First-principles data

In the lab, MgO (Fm-3m) shows a band gap of 7.8 eV (magnesia).
Task: estimate the HSE06 result for magnesium oxide (MgO).
Answer: theoretical VBM–CBM gap 6.48 eV

Experiment gives BaO (Fm-3m) a band gap of 3.9 eV.
Task: estimate the r²SCAN+D3(BJ) result for NaCl-type barium oxide.
Answer: theoretical VBM–CBM gap 2.35 eV